DFT results

* Fe5Co3 (Im-3m): WC magnetic moment 2.25 μB/atom
* CoPb (Pm-3m): r2SCAN meta-GGA magnetic moment 0.60 μB/atom
* CaCoO2 (P4/mmm): DFT (PBE) magnetic moment 0.48 μB/atom
* tetragonal Ce1 Cu2 Ge2 (I4/mmm): r2SCAN meta-GGA magnetic moment 0.15 μB/atom
* InMnO3 (Pnma): HSE06 hybrid DFT magnetic moment 0.80 μB/atom
* orthorhombic chromium niobate (Cmmm), +1.5% uniaxial strain along [010]: DFT (PBE) magnetic moment 0.50 μB/atom
* tetragonal O6 Ru1 Sr2 Ti1 (I4/m), +2.4% biaxial strain in the (001) plane: DFT (PBE) magnetic moment 0.20 μB/atom
* orthorhombic Co1 Ga1 Mg1 O4 (Imma): PBE+U magnetic moment 0.00 μB/atom
* lacunar spinel Mo4AlS8 (F-43m), at 4.5 GPa: rSCAN magnetic moment 0.07 μB/atom
* monoclinic Ni2 O5 Rb4 (P21/c): r2SCAN meta-GGA magnetic moment 0.00 μB/atom
* Hf4CrN5 (I4/m): LAK magnetic moment 0.30 μB/atom
* rhombohedral Cr3 N1 Ti1 (R-3m): DFT-LDA magnetic moment 0.00 μB/atom
* TmCu2In (Fm-3m): PBE+U magnetic moment 0.38 μB/atom
* orthorhombic manganese sesquioxide (Cmcm): DFT (PBE) magnetic moment 1.53 μB/atom
* CrFeAl2Ge2 (P-4m2), +3% biaxial strain in the (100) plane: DFT (PBEsol) magnetic moment 0.50 μB/atom
* rhombohedral Cr1 N2 Nb1 (R-3m): HSE06 hybrid DFT magnetic moment 0.46 μB/atom